First-principles data

Calculations on BaLaTi2O5 (P4/mmm) with HISS yield a density of states within about 0.4 eV of the Fermi energy of 0.256 states/eV per atom. With r²SCAN+SOC, we obtain for Cu2InSe2S (Cc) (remark: doubtful: it includes the strain energy of another functional's geometry) a formation energy of -0.48 eV/atom. Calculations on Ba3CaMg (Cmcm) with HISS yield a density of states within about 0.2 eV of the Fermi energy of 1.150 states/eV per atom. With r²SCAN+D3(BJ), we obtain for a freestanding sheet of CdAt2 (R-3m) (1 ML) a hole effective mass (harmonic mean over directions) of 0.573 m₀. With vdW-DF3-opt2, we obtain for the Ge3Si2C (100) surface (I-4m2) (5.5 Å film with H-terminated surfaces) a calculated Eg (direct) of 0.448 eV. Calculations on the TiNbMo (11-20) surface (P3m1) (thickness t = 6.7 Å) with HSE03+SOC yield a vacuum work function of 4.58 eV. With LDA, we obtain for a thin (001)-oriented layer of Sc2N (with a thickness of about 7 Å) a density of states within about 0.2 eV of the Fermi energy of 1.120 states/eV per atom. Calculations on Mg2Rh2Si (P4/mbm) with PET-OMat-S (machine-learned potential) yield a formation energy of -0.65 eV/atom. Calculations on a freestanding sheet of TiMoSe4 with GFN1-xTB (tight binding) yield a density of states within about 0.4 eV of the Fermi energy of 0.813 states/eV per atom. Calculations on the (10-10) surface of C14 HfFe2 (P63/mmc) (8.4 Å film) with GGA-PBEsol yield a vacuum work function of 3.80 eV. Calculations on the (110) surface of TiTaMoAl (P4mm) (6.9 Å film) with r²SCAN yield an average nearest-neighbor distance of 2.706 Å, a distance between the top and bottom atomic planes of the slab of 4.890 Å and a shortest interatomic distance d_min of 2.649 Å. With HSE03, we obtain for the Pd6Ge2As (10-10) surface (P-62m) (thickness t = 11.9 Å) a calculated energy gap of 0.00 eV.